First-principles data

- L12 PtCu<sub>3</sub>: G₀W₀@r2SCAN excited-electron lifetime at 2 eV from one-shot GW 13.8 fs, electron λ<sub>inel</sub> (2 eV, G₀W₀) 15.1 nm, electron λ<sub>inel</sub> (5 eV, G₀W₀) 2.9 nm, hot-hole lifetime at 2 eV (G0W0) 3.9 fs, inelastic scattering length of holes at 2 eV in the G0W0 approximation 0.79 nm